Computed values

Compound, Symmetry, Case, Functional, Remark, Result
Al4 Cu1 Sb4 Te1, "Cm, #8", -, PET-OMAD-S (machine-learned potential), -, lowest Γ-point phonon frequency excluding acoustic modes (imaginary reported as negative) 26.50 cm⁻¹
MnNiGe (manganese nickel germanide), "P63/mmc, #194", -, PBEsol+DMFT, -, max. long-lived d moment (PM state) 2.778 Bohr magnetons; highest instantaneous on-site magnetic moment of the d electrons 3.128 Bohr magnetons
CeZnCd intermetallic, "P63/mmc, #194", lattice parameters set to CeZnIn values, DFT-PBEsol, -, total magnetic moment per atom 0.3 μ_B/atom
SbAs3Se6, P21/m, -0.8% uniaxial strain along [100], MN15, -, computed minimum direct band gap 2.469 eV
Na5BiO5 (sodium bismuth oxide), "C2/m, #12", -, TASK, doubtful, hole conductivity effective mass (directional harmonic mean) 4.531 m₀
CsGaSe2 (cesium gallium selenide), "C2/c, #15", -, DFT-PBEsol, without LO-TO splitting, ω_max(Γ) 283 cm⁻¹
Gd3HfO (gadolinium hafnium oxide), "P-4m2, #115", -, DFT-r2SCAN, -, second-order elastic constant C33 111.8 GPa; second-order elastic constant C44 54.85 GPa; highest Γ-point phonon frequency of the simulation cell 366.4 cm⁻¹; maximum local spin moment 7.148 Bohr magnetons; Hill-averaged Poisson ratio 0.242; polycrystalline longitudinal sound velocity 3.625 km/s
YPt3 intermetallic, "Pm-3m, #221", lattice parameters set to YSn3 values, LDA (VWN), -, density of states within about 0.2 eV of the Fermi energy 1.117 states/eV per atom
Ge1 Pt1 S2 Te2, "P-3m1, #164", -, vdW-DF-C09, -, mean atomic volume 22 A^3/atom
CuAuInAlTe4, I-4, +1.6% biaxial strain in the (110) plane, DFT-r2SCAN, -, mean atomic volume 31 A^3/atom
MnCo2Pt8 intermetallic, "C2/m, #12", -1% biaxial strain parallel to (100), DFT-PBEsol, -, total magnetic moment per atom 0.8 μ_B/atom
Hf5C4P, Immm, -, HISS, -, mean atomic volume 13 A^3/atom
Ti4CoNiAl5 intermetallic, "Pm, #6", -, BLYP, -, computed band gap 0.0 eV
WNiCu intermetallic, "Cmmm, #65", -, DFT-r2SCAN, -, mass density 13.37 g/cc; mean NN distance 2.536 Å; lattice parameter a 3.570 Å; unit-cell edge length b 11.12 Å; lattice constant c 3.831 Å; average of the 13 shortest interatomic distances from the Cu site 2.701 Å
Ag2 Ba1 Mg1 O8 V2, "P-3, #147", uniaxial strain ∥ [0001]: -0.8%, DFT-r2SCAN, -, strain energy 0.353 meV per atom; axial stress under uniaxial loading (tensile positive) -0.787 GPa
ordered In0.5Ga0.5P0.5Sb0.5, "R3m, #160", lattice parameters set to InAlPSb values, DFT-PBEsol, -, computed band gap 0.0 eV
ordered TiSi0.5Ge0.5O4, "Pmma, #51", lattice parameters set to Sn2SiGeO8 values, DFT-PBEsol, -, electron band mass 0.61 m₀
Cs2CaCu2S4 (cesium calcium copper sulfide), "C2/m, #12", -, optPBE-vdW, -, density of states within about 0.2 eV of the Fermi energy 0.866 states/eV per atom
ordered Mo0.5W0.5S3, "P4mm, #99", -, DFT-PBEsol, -, mean atomic volume 29 A^3/atom
Mo4 S4 Se6 V1, "P3m1, #156", -, rev-vdW-DF2, -, density of states within about 0.4 eV of the Fermi energy 0.505 states/eV per atom; spin polarization around the Fermi energy 0.52 %; maximum local spin moment 0.315 Bohr magnetons
Mg5Zr3 intermetallic, "I4/mmm, #139", -1.5% biaxial strain parallel to (001), EAM (force field), -, mean atomic volume 21 A^3/atom
ScTaFeGe2 (scandium tantalum iron germanide), "C2/m, #12", -, DFT-r2SCAN, -, average of the 6 shortest interatomic distances from the Ta site 2.780 Å
Fe3Si, Fm-3m, -, DFT-PBEsol, -, bulk modulus B0 228 GPa
Al1 B4 N5, "I-4m2, #119", -1.5% biaxial strain parallel to (100), RS-DDH, -, computed minimum direct band gap 5.557 eV
β-Zn2V2O7, C2/m, -, DFT-HSE06, -, computed minimum direct band gap 4.188 eV; hole conductivity effective mass (directional harmonic mean) 1.883 m₀
ZnTa2O6 (zinc tantalum oxide), "C2, #5", +1.2% biaxial strain parallel to (001), DFT-PBEsol, doubtful, electron band mass 1.21 m₀
La5Nb2O12 (lanthanum niobium oxide), "C2/m, #12", uniaxial strain ∥ [100]: +0.75%, DFT-HSE06, -, density of states within about 0.4 eV of the Fermi energy 0.077 states/eV per atom
La2SnBr2 (lanthanum tin bromide), "P-3m1, #164", -, HSE06+D3(BJ), -, mean atomic volume 33 A^3/atom
Ti3Mo2Al intermetallic, "P4/mmm, #123", -, DFT (LDA), -, mean atomic volume 15 A^3/atom
As1 C2 O1 Zr4, "R-3m, #166", -, DFT-r2SCAN, -, mass density 6.861 g/cc; mean NN distance 2.381 Å; lattice parameter a 3.391 Å; lattice constant c 34.99 Å; average of the 6 shortest interatomic distances from the As site 2.734 Å
LaZnGa intermetallic, "Imma, #74", -, PET-OMat-S (machine-learned potential), -, bulk modulus B0 58 GPa
Ba1 H1 O2 V1, "P4/mmm, #123", -, DFT-PBEsol, -, second-order elastic constant C13 67.88 GPa; second-order elastic constant C33 178.1 GPa; second-order elastic constant C44 78.64 GPa; maximum local spin moment 1.672 Bohr magnetons; Hill-averaged Poisson ratio 0.234; polycrystalline longitudinal sound velocity 6.289 km/s